First-principles data

Fe2O6PbZr (R3)
functional: GGA-PBEsol
formation energy from the elements: -1.86 eV/atom

Ge3HfPd6Si3 (P-6m2)
functional: PET-OMat-S (machine-learned potential)
formation energy from the elements: -0.34 eV/atom

ordered WS1.5Se0.5 (Pmn2_1)
functional: PET-OMat-S+D3(BJ) (machine-learned potential)
formation energy from the elements: -0.85 eV/atom

Hf2LaNaO6 (Amm2)
functional: vdW-DF-cx
formation energy from the elements: -3.55 eV/atom

ordered Sn0.5Ge0.5Sb2Te4 (P1)
functional: PBE+D3
remark: doubtful: it includes the strain energy of another functional's geometry
formation energy from the elements: -0.06 eV/atom

GeO7Sc2Si (Cm)
functional: SevenNet-l3i5 (machine-learned potential)
formation energy from the elements: -2.85 eV/atom

NiO6Sr2Te (I4/m)
functional: GGA-PBE
remark: not the ground state; doubtful: it includes the strain energy of another functional's geometry
formation energy from the elements: -1.75 eV/atom

ordered LiNb0.5Ta0.5O3 (R3)
functional: LDA
formation energy from the elements: -3.02 eV/atom

Ca2GaO6Sb (P4/mmm)
functional: r²SCAN
formation energy from the elements: -2.37 eV/atom

KLaTi2O6 (Amm2)
functional: GGA-PBE
formation energy from the elements: -3.06 eV/atom

MoNbO5 (I4mm)
functional: GGA-PBEsol
formation energy from the elements: -2.23 eV/atom

L12 Fe3Pd
functional: LDA
formation energy from the elements: 0.13 eV/atom